Computed values

Au$_{4}$Cu$_{2}$Zn$_{3}$ (No. 12) | r2SCAN+SOC | calculated band gap 0.00 eV